- BrF2K3 (100) (Immm, No. 71), film thickness 10.7 Å: r²SCAN+SOC electron affinity χ 0.92 eV
- AcCFN2 (010) (P2_1/m, No. 11), film thickness 6.2 Å: PBEsol electron affinity χ 1.47 eV
- Cs2TlAs (Amm2), (010) surface, 8.4 Å film: r²SCAN electron affinity χ 2.23 eV
- HgSe (Pnma, No. 62), free-standing 2D crystal, 3-layer slab: LDA electron affinity χ 4.91 eV
- ZnAlNO (Pca21), (100) surface, 8.2 Å film: r²SCAN electron affinity χ 3.46 eV
- PbCdSnS3 (P3m1), (11-20) surface, 8.1 Å film: r²SCAN+rVV10 electron affinity χ 3.26 eV
- Hf3S4Se2 (P31m), sheet, 4 layers: vdW-DF3-opt2 (remark: doubtful) electron affinity χ 5.24 eV
- O3VZn (001) (P-1, No. 2), film thickness 10.0 Å: r²SCAN+rVV10 electron affinity χ 4.37 eV
- FeIO6Sr (11-20) (P312, No. 149), film thickness 5.2 Å: HISS (remark: not the ground state) electron affinity χ 5.09 eV
- CaO6PdSe (11-20) (P312, No. 149), film thickness 7.5 Å: HSE06 electron affinity χ 5.54 eV
- YTaN2O (Pnma), (100) surface, 11.4 Å film: HSE06 electron affinity χ 2.91 eV
- AuBa2P, (110)-oriented slab, thickness t ≈ 8 Å (ordered-cell indices): LDA electron affinity χ 3.04 eV